{"formula": "Ge(100)(2×1) with 0.5 ML OH and 0.5 ML H paired on each dimer, with OH confined to one side of the row", "case": "surface O atom (bonded to H, and to Zn of the adsorbate; 0.7 Å below the adsorbate-free surface's top heavy atom) beside reacted ZnEt2 (split into C2H6OZn (with OH from the slab, on O) and C2H5 (on Ge)), 0.78 nm⁻² coverage", "xc": "r2SCAN on r2SCAN+rVV10 geometries", "remark": "other products may be lower", "atoms-in-molecules (AIM) charge on O in the ground state [e]": -1.28, "Bader atomic charge q(O) in the core-hole final state, hole charge counted [e]": -1.01}
{"formula": "In-Ga-Zn oxide (amorphous, 1:1:4 metal atomic ratio)", "case": "O atom (bonded to 1 In, 2 Ga and 1 Zn at 1.87 to 2.25 Å), quenched structure 6, no defects", "xc": "HSE06 on r2SCAN geometries", "remark": "such values missed their lab check; a learned potential made the glass", "¹⁷O quadrupolar coupling constant C_Q [MHz]": 2.19}
{"formula": "underdense amorphous InGaZnO4 of density 4.75 g/cm³", "case": "In atom (bonded to 5 O; 2.74 Å from the defect) at an O vacancy (charge 0; the missing O was bonded to 2 In and 1 Ga; nearest metals In at 1.5 Å, Ga at 1.7 Å, Zn at 2.5 Å, In at 2.7 Å and Ga at 3.0 Å)", "xc": "r2SCAN", "remark": "not checked against measurements; a learned potential made the glass; includes a lasting rearrangement of the glass; with the core hole its sign may differ", "In 1s binding energy shift in the initial-state approximation, relative to the In mean in the pristine film [eV]": 0.01, "initial-state chemical shift of the In 1s XPS binding energy from the same atom's defect-free value [eV]": 0.21}
{"formula": "α-Al2O3", "case": "Y-vacancy pair (Y_Al–v_Al), charge -3, atom: O with 2 Al at 1.71 to 1.79 Å and 1 Y at 1.98 Å, 2.0 Å from the defect", "xc": "r2SCAN ΔSCF", "remark": "such values missed their lab check", "binding-energy shift of the O 1s photoemission peak from its position in the defect-free material [eV]": -2.52, "O 1s BE shift due to initial-state effects, relative to the perfect lattice [eV]": -2.56, "final-state term of the O 1s CLS (referenced to the defect-free bulk) [eV]": 0.04}
{"formula": "third transition state in the aqueous cleavage of the Si-N bond of Si(NH2)F2-N(SiH3)2 (a cluster model of silicon nitride) by HO2⁻ (keeping its O-O bond)", "case": "3 further explicit waters, etchant at 1 mol/L, associative path; at this point: Si-O forms", "xc": "B3LYP-D4/C-PCM", "remark": "the vibrations don't confirm a saddle", "r(Si–N_leaving) [Å]": 1.773, "magnitude of the imaginary wavenumber [cm⁻¹]": 24, "length of the partially formed Si-O bond [Å]": 2.917, "bond angle between the attacking and departing groups [degrees]": 85}
{"formula": "[Co(C3H4N2)2(H2O)4]²⁺(aq) ⇌ [Co(C3H4N2)2(OH)(H2O)3]⁺(aq) + H⁺(aq)", "case": "ligand, in any protonation state: pyrazole", "xc": "LC-ωPBE-D3(BJ)/SMD//B3LYP-D4 with no outer waters and a literature proton hydration energy", "remark": "the same calculation in ωB97M-V/SMD missed its lab check; the method's mean absolute error on like measurements is 4.1 log units", "pKa value at 25 °C": 11.9}
{"formula": "the reaction CH2C(CH)N* → CH2CN* + CH* on Al/Cu-terminated η2-CuAl(001) (axes b < c < a)", "xc": "harmonic transition-state theory on r2SCAN+rVV10//rev-vdW-DF2", "remark": "the same calculation in rev-vdW-DF2 missed its lab check on barriers; the surface itself rearranges", "log10 of the forward rate constant in s⁻¹ at 200 °C": 0.1, "log10 of the forward rate constant in s⁻¹ at 300 °C": 2.6, "log10 of the forward rate constant in s⁻¹ at 400 °C": 4.3}
{"formula": "PH3 adsorbate on a bare β-Si3N4(10-10) slab", "case": "undissociated, 0.76 molecules/nm²", "xc": "rev-vdW-DF2//r2SCAN+rVV10", "remark": "not checked against measurements", "adsorption energy (negative if bound) [eV]": -1.22}
{"formula": "monoclinic ZrO2", "sg": "P2_1/c, monoclinic", "case": "Nb-Sr pair (Nb_Zr–Sr_Zr), charge -2, spin 1/2, about C1 symmetry, nucleus: Zr with 7 O at 2.06 to 2.27 Å, 3.41 Å from the atom with the most spin", "xc": "r2SCAN on HSE06 geometries", "remark": "hardly checked against measurements for such a metal; the isotropic part is numerically unsure by about 3 MHz; the isotropic part lacks core polarization; in a test radical the isotropic part was over 25% off the all-electron value", "⁹¹Zr isotropic hyperfine coupling constant [MHz]": -8.37}
{"formula": "galena (PbS)", "sg": "Fm-3m", "case": "Mo on Pb's site", "xc": "r2SCAN+rVV10", "remark": "the spin is unsure", "number of unpaired electrons per defect of charge +4": 0.0, "number of unpaired electrons per defect of charge +3": 1, "number of unpaired electrons per defect of charge +2": 2, "number of unpaired electrons per defect of charge +1": 3, "Mo local moment for q = +3 (PAW sphere) [μB]": 1.41, "Mo local moment for q = +2 (PAW sphere) [μB]": 1.93}
{"formula": "TiTaN2", "sg": "I4_1/amd, tetragonal", "case": "Fe atom occupying a Ti lattice site, ordered alloy", "xc": "PBEsol on r2SCAN geometries", "remark": "not checked against measurements", "solution energy of Fe relative to bulk Fe and bulk Ti [eV]": 3.81}
{"formula": "a single Sn adatom at a close-packed step of Nb(110)", "xc": "PBEsol", "minimum Nb distance at the step's foot [Å]": 2.83, "Bader charge at the foot of the step [e]": -0.50, "magnitude of the Hirshfeld spin moment at the step's foot [μB]": 0.00}
{"formula": "α-cristobalite SiO2(101) with 4.9 single silanols per nm²", "case": "band of the torsion of CH3 bonded to C (mixed with the skeletal bend at N bonded to two C and Si; rock of CH3 bonded to C; one mode per cell) at the reacting site after the step O-SiMe3* + SiH2(NEt2)2 → O-SiH2(NEt2)* + SiMe3(NEt2) (earlier: SiMe3(NMe2) binds at O-H and loses NMe2 as HNMe2), 1.6 nm² cell", "xc": "PBEsol", "remark": "not checked against measurements; the product may have lower forms; less sure, as it couples to atoms that were held", "IIR per cell (E ⊥ surface) [km/mol]": 0.4}
{"formula": "wurtzite AlN", "case": "C-Zr pair (C_N–Zr_Al), charge -1, spin 1/2, about Cs symmetry, nucleus: C with 3 Al at 1.89 to 1.91 Å and 1 Zr at 2.14 Å, part of the defect, 2.14 Å from the atom with the most spin", "xc": "r2SCAN on HSE06 geometries", "atomic spin population (Voronoi partitioning) [electrons]": 0.023}
{"formula": "ordered Ga0.5Al0.5Sb", "sg": "P-4m2, tetragonal", "case": "P atom occupying a Ga lattice site, ordered alloy", "xc": "DD-RSH-CAM", "lower limit of the stable charge states [e]": 0.00}
{"formula": "fluorinated monoclinic HfO2(-111), with 18.3 F per nm², after adding 3.1 HF per nm²", "case": "one impact of a neutral 25 eV Ar atom, incident along the normal, aimed at a point 0.1 Å from the highest Hf atom, on a line that passes 0.82 Å from F 1.7 Å above the top and 0.10 Å from Hf at the top, slab at 0 K", "xc": "r2SCAN", "remark": "not checked against measurements; a longer run might end differently; one trajectory, not a mean", "ΔE from the pre-impact slab and free projectile to the relaxed slab and everything that left it, at rest [eV]": 1.59}